Simulation summary

Within revPBE, Zn4SSeTe2 [P3m1] is found to have a mean atomic volume of 26 Å3/atom. Zr2NCl [P-6m2] (lattice fixed to that of Ti2NCl) was studied in LDA, where its near-Fermi-level density of states (DOS, window half-width ≈ 0.2 eV) equals 0.299 states/eV per atom and its average band velocity magnitude at EF equals 4.693 10⁵ m/s. Li2SbNbO6 [Amm2] was studied in GGA-PBEsol, where its mass density equals 3.796 g cm⁻³, its mean nearest-neighbor separation equals 1.902 Å, its cell parameter a equals 5.649 Å, its lattice parameter b equals 6.646 Å, its cell length c equals 7.562 Å and its average distance from the Sb site to its 5 nearest neighbors equals 1.965 Å. Within GGA-PBEsol, HgZn4S3Se2 [Cm] (biaxially strained by +2% in the (0001) plane, cell otherwise fixed) is found to have a mean nearest-neighbor separation of 2.399 Å, a distance from zinc to the closest atom in its first coordination shell of 2.332 Å and a d_max from Zn to its first coordination shell of 2.462 Å. Within PW91, the barium zirconium lead oxide Ba2ZrPbO6 [P4/mmm] ([001] axis strained uniaxially by -1.5%) is found to have a mean atomic volume of 16 Å3/atom. Within MACE-MPA-0 (machine-learned potential), lead zirconate [P4mm] (biaxial ε∥ = +0.75%, (001) plane) is found to have a lowest zone-center optical phonon frequency (negative if imaginary) of -65.10 1/cm. InBN2 [P3m1] was studied in PBE0, where its calculated band-gap energy equals 2.6 eV. Hg3Te2S [P-3m1] (lattice fixed to that of In3Te2S) was studied in LAK, where its calculated band-gap energy equals 0.0 eV. Within MACE-MPA-0 (machine-learned potential), the nickel sodium fluoride NiNaF3 [Pm-3m] is found to have a lowest zone-center optical phonon frequency (negative if imaginary) of -65.37 1/cm. the indium copper oxide InCu7O4 [C2/m] was studied in GGA-PBE (remark: doubtful), where its cell parameter a equals 6.479 Å, its lattice parameter b equals 6.055 Å, its ∠(a, c) of the conventional cell equals 99.80 deg and its average distance from the In site to its 2 nearest neighbors equals 2.497 Å. AlPS2Te2 [C2] was studied in PBE+D3(BJ), where its distance from tellurium to the closest atom in its first coordination shell equals 2.469 Å and its d_max from Te to its first coordination shell equals 2.608 Å. Within MACE-MPA-0 (machine-learned potential), BaSnZr2O6 [I-42m] is found to have a mean atomic volume of 15 Å3/atom. the titanium ruthenium iridium oxide TiRuIr2O8 [Cmm2] ([010] axis strained uniaxially by -1.6%) was studied in GGA-PBE, where its d_max from O to its first coordination shell equals 2.029 Å and its average lateral strain equals 0.307 %. When SrO (NaCl structure, Fm-3m) at ambient pressure is measured, the smallest direct gap is 5.79 eV (2 K, at X). Within GW (G0W0 from PBE), rocksalt strontium oxide (at 4 gigapascals) is found to have a calculated Eg (direct) of 5.015 eV. In experiments on AlN (P63mc), the band gap is 6.28 eV. Within GW (G0W0 from LDA), wurtzite aluminum nitride [P6_3mc] is found to have a calculated band-gap energy of 5.7 eV. Within GGA-PBEsol, the Co-Ni-Al compound CoNiAl2 [P4/mmm] is found to have a mean atomic volume of 11 Å3/atom. Within GGA-PBE, Ga2PAs [P3m1] is found to have a Debye temperature ΘD from the average sound velocity of 366.9 K. Pb4SnS3Te2 [I4mm] was studied in HSE (remark: doubtful: the step to a band edge, which was taken from another method's bands, may not hold here), where its calculated band-gap energy equals 0.2 eV. Within GGA-PBE, Ge2HfSnO6 [I4mm] (at 6 gigapascals) is found to have a directional harmonic mean hole mass ⟨1/mh*⟩⁻¹ of 0.970 m_0. As measured, unstrained InN (P63mc) has a = 3.533, c = 5.692 Å. As measured, unstrained InN (wurtzite, P63mc) has a density of 6810 kg/m³ (300 K). Within GGA-PBE, wurtzite InN [P63mc] (+1.5% biaxial strain in the (0001) plane) is found to have a cell parameter a of 3.626 Å, a cell length c of 5.712 Å, a mass density of 6.576 g cm⁻³, a mean nearest-neighbor separation of 2.194 Å, a distance from nitrogen to the closest atom in its first coordination shell of 2.194 Å and a d_max from N to its first coordination shell of 2.196 Å. the indium gallium selenide In3GaSe4 [P3m1] ([0001] axis strained uniaxially by -1%) was studied in r²SCAN+D3(BJ), where its directional harmonic mean hole mass ⟨1/mh*⟩⁻¹ equals 0.191 m_0. In the lab, ZnO (P63mc) shows a Young's modulus of 125 GPa (polycrystal, 298 K). In the lab, ZnO (hexagonal, P63mc) shows a shear modulus of 45 GPa (293 K, polycrystal average from single-crystal data). Within PBE+D3(BJ), ZnO [F-43m] is found to have a GH of 37.79 GPa, a Young's modulus (Voigt–Reuss–Hill average) of 103.7 GPa, a stiffness matrix element C11 of 159.5 GPa, a stiffness matrix element C12 of 123.7 GPa and a stiffness matrix element C44 of 61.90 GPa. HfZr3Si2Ge2 [Pm] was studied in PET-MAD-S 1.6 (machine-learned potential), where its mean atomic volume equals 18 Å3/atom. An atomically thin sheet of ZrSSe was studied in LDA, where its conduction band minimum below the vacuum level equals 5.5 eV.